* AlAs, interstitial Cu atom (Cu_i): r²SCAN r_min(Cu–Al), charge state q = -1 2.41 Å